Zr$_3$TiN$_2$ [Imma], Imm2 order / DFT-LDA / heat of formation -1.7 eV per atom
SnSSe, free-standing 2D crystal / MS2 / heat of formation -0.4 eV per atom
ZrTiSn$_2$S$_8$ [P2/m] / DFT-LDA / heat of formation -1.1 eV per atom
Mg$_2$C$_2$O$_3$Se$_3$ [C2] / RPBE / heat of formation -0.9 eV per atom
LiBiTeO6 [Imma] / r2SCAN+rVV10 / heat of formation -1.1 eV per atom
PrAlSn [I4$_1$md] / SevenNet-0 (machine-learned potential) / heat of formation -0.5 eV per atom
Zr3MnO8 [Fmm2] / PBE+U / heat of formation -3.3 eV per atom
W$_2$MoC$_3$Si$_3$ [I4mm] / MS2 (remark: doubtful: it includes the strain energy of another functional's geometry) / heat of formation 0.5 eV per atom
PtAgCu3 [R3m] / DFT-LDA / heat of formation 0.0 eV per atom
Pt$_3$PdGeSi$_3$ [Pm] / DFT (PBE) / heat of formation -0.6 eV per atom
PtCo$_3$GeSi$_3$ [Pm] / DFT (PBEsol) / heat of formation -0.6 eV per atom
TiV$_3$O$_8$ [P2/m] / revPBE (remark: doubtful: it includes the strain energy of another functional's geometry) / heat of formation -2.4 eV per atom
W$_3$SnS$_8$ [Imm2] / optB86b-vdW (remark: doubtful: it includes the strain energy of another functional's geometry) / heat of formation -0.6 eV per atom
Ge$_2$BiSbTe$_5$ [R3m] / optB88-vdW / heat of formation -0.1 eV per atom
CdFe4P4S [I4/mmm] / DFT (r2SCAN) (remark: doubtful: it includes the strain energy of another functional's geometry) / heat of formation 0.3 eV per atom
ScBN$_2$ [P$\bar{6}$m2] / vdW-DF2 / heat of formation -0.1 eV per atom